DFT results

compound & symmetry & case & method & remark & result & experiment \\
\hline
(100)-oriented As2 Mn1 Y1 surface & P4/nmm, tetragonal & film thickness 3.9 Å & r2SCAN & - & DOS within ~0.2 eV of E$_F$ 0.634 states/eV per atom; spin polarisation in the vicinity of the Fermi level 4.88 %; largest local magnetic moment (spin contribution) 3.294 μ_B & - \\
Hg1 Se1 Te5 Zn5 & P3m1, trigonal & $\mathrm{Li_{Zn}}$ defect (site 2 of 5), 1-in-15 replacement & r2SCAN & doubtful: it includes the strain energy of another functional's geometry & ΔE$_{sub}$ -0.8 eV & - \\
N4 Si1 Sn1 Zn2 & Pc, monoclinic & - & PET-MAD-S 1.6 (machine-learned potential) & - & volume per atom 12 Å^3/atom & - \\
Al4 As1 P1 Sb2 & Cm, monoclinic & - & HSE06 & - & theoretical minimum vertical band gap 1.147 eV & - \\
Hf2 S7 Sn2 Te1 & Cm, monoclinic & neutral $\mathrm{Vac_{S}}$ defect (site 3 of 5), 24-atom simulation cell, with respect to the elemental phases & PET-OMat-S (machine-learned potential) & - & formation energy 1.4 eV & - \\
(11-20)-oriented Mg1 O2 Zn1 surface & R3m, rhombohedral & film thickness 6.5 Å & PBE0@PBE & - & EA 2.9 eV & - \\
Ga1 Te1 & I4/mcm, tetragonal & - & optB86b-vdW & doubtful: it includes the strain energy of another functional's geometry & heat of formation -0.2 eV/atom & Ga1 Te1 (C2/m): formation enthalpy = -78 kJ/mol (298 K, calorimetry) \\
Ga1 Hg2 Pb2 Pt1 & R-3m, rhombohedral & neutral $\mathrm{Vac_{Pb}}$ defect, 24-atom simulation cell, with respect to the elemental phases & PBE & - & formation energy 0.9 eV & - \\
(010)-oriented Al1 In3 P4 surface & Cm, monoclinic & film thickness 10.3 Å & revPBE & - & IP 5.2 eV & - \\
(110)-oriented In1 N2 Y1 surface & P4/mmm, tetragonal & film thickness 7.2 Å & PBEsol & - & work function Φ 3.9 eV & - \\
(100)-oriented Pt3 W1 surface & I4/mmm, tetragonal & film thickness 7.8 Å & LDA & doubtful: it includes the strain energy of another functional's geometry & surface energy γ 2.8 J m-2 & - \\
(11-20)-oriented Al2 Cu1 N4 Si1 surface & P-6m2, hexagonal & film thickness 7.9 Å & PBEsol & - & mean nearest-neighbor separation 1.819 Å; geometric slab thickness excluding atomic radii 7.508 Å; shortest interatomic distance 1.630 Å & - \\